Compound, Symmetry, Case, Method, Remark, Result
fluorite calcium fluoride, -, Zn_Ca, r2SCAN, -, "distance from the Zn atom to its nearest neighbour, F (charge 0) 2.06 Å; displacement of the Zn atom from the lattice site (charge 0) 0.00 Å; distance from the Zn atom to its nearest neighbour, F (charge -2) 2.72 Å; displacement of the Zn atom from the lattice site (charge -2) 0.01 Å"
clean Si0.75Ge0.25(001)-(2×1) strained to Si (−1.0%), -, "reaction Si2H6(g) → Si2H5* + H* (dissociative adsorption; Si2H5 goes to the Ge atom and H to the Si atom) at the two atoms of one dimer (bare Si and bare Ge), 2.36 nm² cell", transition-state theory on RPBE//r²SCAN+rVV10, r2SCAN+rVV10 missed its lab check on barriers; one random arrangement of the alloy, "log10 of the rate of crossing the barrier in s⁻¹ (from the gas at 1 Torr, per free site, 400 °C) -2.8; log10 of the rate of crossing the barrier in s⁻¹ (from the gas at 1 Torr, per free site, 600 °C) -1.9; log10 of the rate of crossing the barrier in s⁻¹ (from the gas at 1 Torr, per free site, 800 °C) -1.3; log10 of the rate of crossing the barrier in s⁻¹ (from the gas at 1 Torr, per free site, 1000 °C) -0.8"
CuAu-I ordered In0.5Ga0.5As, "P-4m2, No. 115", "(H_i + Si_In) complex, an ordered alloy, in its lowest form at each charge", r2SCAN, the pair may not be bound; not checked against measurements, transition level above valence band (+2/0) 0.12 eV; pressure coefficient of the transition level's height above the valence band (+2/0) -48 meV/GPa; pressure coefficient of the transition level's depth below the conduction band (+2/0) 144 meV/GPa
Re(0001) with 1.0×10¹⁴ cm⁻² F adsorbed on the terrace, -, "etch step *ReF4 + *F → ReF5(g) (the Re is an adatom, and takes F from the terrace), 1.05 nm² cell", rev-vdW-DF2//r²SCAN+rVV10, not checked against measurements; a higher saddle may lie on the way, activation barrier 0.70 eV; reverse barrier (from the adsorbed products) 0.14 eV
"H-covered Si0.5Ge0.5(001) 2×1 surface, epitaxially strained by −2.0% to match Si", -, "reaction BH3(g) + H* → BH2* + H2(g) (exchange with a surface group; the two bonds swap partners) at a surface Si atom, 2.36 nm² cell", r²SCAN+rVV10, one random arrangement of the alloy, zero-point correction to the adsorption energy before reaction 0.12 eV
gas-phase reaction Ti(CH3)Cl3 → TiCl3 + CH3, -, -, r²SCAN-D4//PBE0-D3(BJ), -, reaction enthalpy at 298 K 226.3 kJ/mol
Cl substituting for Ni at the Σ7 (321)[-111] symmetric tilt grain boundary in CsCl-type NiAl, -, one solute atom per 0.92 nm², RPBE, not checked against measurements; the solute relaxes over 1 Å off that site, segregation energy from a substitutional site in bulk NiAl (negative if bound) (most stable site) -1.27 eV
hexagonal silicon carbide, "P63mc, No. 186", "interstitial sodium at the basal 90° Shockley partial with an silicon core, 4H polytype, Burgers vector 1/3⟨1-100⟩, line along ⟨11-20⟩, glide plane (0001), core structure: glide set, with the double-period reconstruction, one defect per 12.3 Å of line", r2SCAN, this method missed its lab check in Si, "binding energy to the dislocation (positive if they attract, charge +1) 1.92 eV"
gaseous MoCl4I, -, name: tetrachloroiodomolybdenum, r²SCAN-D4//ωB97X-D3(BJ), "not checked against measurements; probably a little low, as the bonds to iodine come out too short", vertical electron affinity 3.44 eV; anion vertical detachment energy 3.85 eV
a 2-atom In cluster on Co(0001), -, lowest flat-lying form, RPBE, -, shortest In-In distance within the cluster 3.25 Å; shortest distance to a surface Co atom 2.75 Å; net Bader charge on the cluster 0.58 e; net Hirshfeld spin moment on the cluster 0.2 μB; adhesion energy against the free cluster frozen in this shape (positive if bound) 3.66 eV
"amorphous mixed oxide of indium, gallium and zinc in the atomic proportions 1:3:6", -, "Ga atom (neighbours O at 1.81, 1.85, 1.90 and 1.92 Å; nearest metal In at 2.91 Å; 2.73 Å from the defect) at interstitial H (charge 0; as H on metal; nearest metals Zn at 1.8 Å, Zn at 2.4 Å, Ga at 2.7 Å, Ga at 2.8 Å and In at 3.3 Å)", LAK on r²SCAN geometries, a learned potential made the glass; the structure isn't a minimum in HSE06; the isotropic part lacks core polarization; this form is never the stable one in HSE06, isotropic ⁶⁹Ga hyperfine coupling -26.3 MHz; principal ⁶⁹Ga hyperfine value (smallest in size) -25.6 MHz; principal ⁶⁹Ga hyperfine value (middle in size) -25.9 MHz; principal ⁶⁹Ga hyperfine value (largest in size) -27.3 MHz
bare Mo(110), -, "reaction MoO2(acac)2 → C10H13MoO6* + H* (by C-H scission; MoO2(acac)2 = bis(acetylacetonato)dioxomolybdenum) at a full inhibitor layer of bis(dimethylamino)dimethylsilane (bound by SiMe2(NMe2)2 → SiC6H17N2* + ½ H2; 2.0 per nm²), 1.54 nm² cell", r²SCAN+rVV10, "the inhibitors move aside, over an unknown barrier", Bader charge of the reacting Mo atom at the transition state 0.17 e; Bader charge of the reacting C atom at the transition state -0.16 e; Bader charge of the reacting H atom at the transition state -0.19 e
gaseous AsCl⁻, -, "doublet, anion of: arsenic monochloride", ωB97X-D3(BJ), -, As-Cl distance 2.280 Å
(0001) face of beta-Si3N4 carrying 6.0 NH2 and 6.0 NH groups per square nanometer, -, "etch step (*N)2GeF2 + H2O(g) → (*N)GeF2(OH) + *NH (H2O breaking the Ge-N back bond; once the site has reacted with 1 HF; Ge in place of the reacting Si atom; the site also has a dative bond to *NH2), 1.50 nm² cell", rev-vdW-DF2//r²SCAN+rVV10, not checked against measurements; other bonds change too, "reaction energy (from the separated reactants to the product, at the best site found) -0.54 eV"
the reaction Ta(N(CH3)2)2N* → Ta(N(CH3)2)N* + N(CH3)2* on N-terminated ε-TaN(10-11), -, -, harmonic transition-state theory on r²SCAN+rVV10//rev-vdW-DF2, the same calculation in rev-vdW-DF2 missed its lab check on barriers, "log10 of the forward rate constant in s⁻¹ (200 °C) 1.2; log10 of the forward rate constant in s⁻¹ (300 °C) 3.3; log10 of the forward rate constant in s⁻¹ (400 °C) 4.7; log10 of the backward rate constant in s⁻¹ (300 °C, per site at unit coverages) 6.2"
gas-phase reaction [AlMe2(OAc)]2 → 2 AlMe2(OAc), -, -, a collision-limit estimate on CCSD(T)//PBE0-D3(BJ), not checked against measurements, log10 of an upper bound on the high-pressure rate constant in s⁻¹ (200 °C) 6.0; log10 of an upper bound on the high-pressure rate constant in s⁻¹ (300 °C) 8.3; log10 of an upper bound on the high-pressure rate constant in s⁻¹ (400 °C) 9.9
Sc at the Σ5 (210)[001] symmetric tilt grain boundary in fcc Ir, -, "substituting for Ir, 6.05 solute atoms per nm²", PBEsol + SOC + Landauer transport, the same calculation in r2SCAN missed its lab check on pure metals' clean boundaries; may not be converged, specific resistance added to the clean boundary's 0.46 fΩ m²; specific resistance 0.956 fΩ m²; mean electron reflection probability 65.2 %; Landauer conductance per area 0.6815 ×10¹⁵ S/m²
interstitial H in amorphous In-Ga-Zn oxide (In:Ga:Zn = 1:2:1), -, "charge +1, as a hydroxyl whose O is bonded to Zn at 2.03 Å, In at 2.14 Å, In at 2.44 Å, with the next O 2.09 Å from H", r2SCAN, a learned potential made the glass; this method's wavenumbers just missed their lab check, harmonic O-H stretch wavenumber 3611 cm-1; O-H bond length 0.973 Å; Bader charge of H 0.59 e
polar Pca2₁ phase of ZrO2 with 3.12 cat.% Sr and compensating vacancies on 1.56% of O sites, -, "(111) film at +2% biaxial strain, one quasi-random Zr31SrO63 cell, uniform polarization reversal with oxygen crossing the cation planes, through Pbcm", r²SCAN+rVV10, not checked against measurements, "switching barrier 139.5 meV per formula unit; energy of the reversed state relative to the start, with the dopants left in place -0.3 meV per formula unit; spontaneous polarization (half the charge switched along c) 68.7 μC/cm²; spontaneous polarization (normal to the film) 39.1 μC/cm²"
zinc-blende indium phosphide, -, "P_i, charge +2, spin 1/2, about C3v symmetry, nucleus: In with 4 P at 2.54 to 2.63 Å, 3.42 Å from the atom with the most spin, mean of 3 alike", HSE06, this charge is never the stable one; the isotropic part lacks core polarization, isotropic ¹¹⁵In hyperfine coupling a 83.2 MHz; axial ¹¹⁵In hyperfine coupling b (A∥ = a + 2b) 6.44 MHz
gaseous tBuOH, -, name: tert-butanol, binary-encounter-Bethe (BEB) theory on Hartree-Fock orbitals with an ωB97M-V threshold, not checked against measurements, total electron-impact ionization cross section at 100 eV 12.0 Å²; total electron-impact ionization cross section at 200 eV 9.75 Å²; total electron-impact ionization cross section at 500 eV 5.81 Å²; total electron-impact ionization cross section at 1000 eV 3.54 Å²
silyl-transfer reaction TaF5 + SiH2Cl2 → Ta(SiHCl2)F4 + HF in the gas phase, -, -, ωB97X-D3(BJ), -, H-F distance (new bond in the second product) 0.93 Å; H-F Mayer bond order (new bond in the second product) 0.97
the gas-phase dissociative electron attachment e⁻ + CF3OCF3 → CF3O⁻ + CF3, -, parent molecule: bis(trifluoromethyl) ether, PBE0-D3(BJ)//ωB97X-D3(BJ), not checked against measurements, thermochemical threshold energy at 0 K 0.00 eV
a-SiO2 (4.1 OH/nm²), -, "reaction O-H* + Hf(NMe2)4 → O-Hf(NMe2)3* + HNMe2 (Hf(NMe2)4 = tetrakis(dimethylamido)hafnium) at a full inhibitor layer of methanesulfonic acid (bound by MeSO3H + OH* → CH3SO3* + H2O; 3.4 per nm²), less one molecule per cell,, 1.45 nm² cell, gas at 10 Pa", transition-state theory on ωB97M-V//r²SCAN+rVV10, not checked against measurements; an unconfirmed saddle; one patch of a glass that a learned potential made; the slab has a lower form; with estimated vibrations, log10 of the reverse rate constant in s⁻¹ (250 °C) 9.5; log10 of the reaction probability per collision (250 °C) -1.9
protolytic elimination of HF from AlF3 + H2O2 to form Al(OOH)F2 in the gas phase, -, -, ωB97X-D3(BJ), -, Al-F distance (reacting bond in the first reactant) 1.64 Å; Al-F Mayer bond order (reacting bond in the first reactant) 1.15; Hirshfeld charge on the Al in the first reactant 0.86 e; H-O distance (reacting bond in the second reactant) 0.97 Å; H-O Mayer bond order (reacting bond in the second reactant) 0.98
cubic magnesium oxide, "Fm-3m, No. 225", "P_O, charge +2, spin 1/2, about C2 symmetry, nucleus: Mg with 5 O at 1.93 to 2.18 Å and 1 P at 2.41 Å, 2.41 Å from the atom with the most spin, mean of 2 alike", DD-PBE0 on HSE06 geometries, this charge is never the stable one; the isotropic part lacks core polarization, isotropic ²⁵Mg hyperfine coupling a -9.50 MHz; axial ²⁵Mg hyperfine coupling b (A∥ = a + 2b) -2.08 MHz
amorphous InGaZnO4 of low density (4.75 g/cm³), -, "O vacancy (charge +1; the missing O was bonded to 1 In and 2 Ga; nearest metals In at 1.7 Å, Ga at 1.8 Å, Ga at 2.3 Å, Ga at 3.2 Å and Ga at 3.6 Å)", r2SCAN, not checked against measurements; a learned potential made the glass; this form is never the stable one in HSE06, "standard deviation of the whole ESR pattern from In, Ga and H hyperfine splittings 180.4 mT; standard deviation of the whole ESR pattern from In, Ga and H hyperfine splittings (without the nucleus that adds most) 57.5 mT; participation ratio of the spin (as a share of a cell of about 170 atoms) 0.053"
gas-phase reaction Co(Me-amd)3 → Co(Me-amd)2 + Me-amd, -, "Me-amd: N,N'-dimethylacetamidinato", r²SCAN-D4//PBE0-D3(BJ), not checked against measurements; the functionals disagree widely; a ground state's spin is unsure, bond dissociation enthalpy at 298 K 218.4 kJ/mol
RhZn13, C2/m, "r2SCAN structure, axes c < b < a", r2SCAN, -, mean Fermi velocity 10.3 ×10⁵ m/s
a-SiN:H with 20 at.% H (Si44N62H26 model), -, "reaction Si-H + H2O → Si-OH + H2 of one molecule with one Si-H bond, at one 1.49 Å bond picked for a low transition state, with the attacked Si bonded to 1 H and 3 N, and the leaving H to 1 Si", PBE0-D3(BJ) on r²SCAN+rVV10 geometries, "barely checked against measurements; the glass is a bond-switching model; probably about 0.2 eV too low, to judge by coupled cluster on molecules", transition-state energy (relative to the free gas and the empty glass) 0.70 eV; activation barrier (from the molecule's lowest state beside the bond) 0.57 eV
surface reaction Mo(NH)(CO)3(ads) → MoN(CO)3(ads) + H(ads) on the Mo/N-terminated (001) plane of β-Mo2N, -, -, harmonic transition-state theory on optB88-vdW//rev-vdW-DF2, the same calculation in rev-vdW-DF2 missed its lab check on barriers, "log10 of the forward rate constant in s⁻¹ (200 °C) -0.5; log10 of the forward rate constant in s⁻¹ (300 °C) 2.0; log10 of the forward rate constant in s⁻¹ (400 °C) 3.7; log10 of the backward rate constant in s⁻¹ (300 °C, per site at unit coverages) 2.9"
H-terminated Si(100)-(2×1) (one H per dimer atom), -, "C atom (in C3H8N; bonded to 2 H, N and C) of the adsorbed product of the step Si-H* + Hf(NEtMe)4 → Si-NEtMe* + HfH(NEtMe)3, coverage 0.85 per nm²", PBEsol ΔSCF on r²SCAN+rVV10 geometries, the product may have lower forms, "core-level C 1s binding energy (from the vacuum level of the adsorbate-free surface, calibrated to one measured line) 290.12 eV"